Simulation summary

CsZnCuSe2 [Cmme] was studied in DD-RSH-CAM, where its calculated VBM–CBM gap equals 3.84 eV.